Calculated properties

water-solvated [Ag(C2H7NO)(OH)] complex, linear, singlet, ligand bound by 1 amine N, protonated at alcohol O; ligand, in any protonation state: ethanolamine by ωB97M-V/SMD//B3LYP-D4 with no outer waters -> intrinsic atomic orbital charge on Ag 0.63 e, intrinsic atomic orbital charge on the ethanolamine ligand 0.18 e, intrinsic atomic orbital charge on the hydroxide ligand -0.80 e, intrinsic atomic orbital charge on the most positive H 0.401 e